First-principles data

Formula	Space group	Case	Method	Density of states within about 0.2 eV of the Fermi level [states/eV per atom]
ordered Zr$_{0.5}$Ti$_{0.5}$TaSi	#38	P = 3 GPa	DFT (LDA)	0.857